Computed values

1. low-density amorphous InGaZnO4 (4.75 g/cm³), O atom (bonded to 1 In, 2 Ga and 1 Zn at 1.91 to 2.25 Å), undefected host, quenched structure no. 7: r2SCAN (remark: such values missed their lab check; a learned potential made the glass) ¹⁷O quadrupole coupling C_Q (eQV_zz/h) -3.42 MHz, η (EFG) 0.73